DFT results

HISS run on silicon dangling bond back-bonded to three oxygen atoms near the interface of SiO2 with Si0.5Ge0.5(001) coherently strained to Si, 3.6 Å into the amorphous SiO2 from interface 2, total charge 0, reaction: Si-H + H2O → Si-OH + H2 (remark: one path at one site in one model; an end point may not be fully relaxed; not checked against measurements) finished: E_rel of the initial state (ref. charge-neutral passivated site alone and free H2O) = -0.17 eV, transition state (TS) energy with the non-interacting neutral passivated defect and H2O gas molecule as the reference = 1.52 eV
r²SCAN run on SiO2 on biaxially strained Si0.75Ge0.25(001) (in-plane lattice constant of Si), Si dangling bond (backed by two Si and one Ge, a model of the Pb1 centre) near the interface, 1.0 Å into the Si0.75Ge0.25 from interface 1, total charge 0, reaction: Si-Cl + H2O → Si-OH + HCl (remark: one path at one site in one model; an end point may not be fully relaxed; not checked against measurements) finished: E_rel of the initial state (ref. charge-neutral passivated site alone and free H2O) = -0.33 eV, transition state (TS) energy with the non-interacting neutral passivated defect and H2O gas molecule as the reference = 0.84 eV, E_final − [E(isolated neutral passivated site) + E(H2O, gas)] = 0.17 eV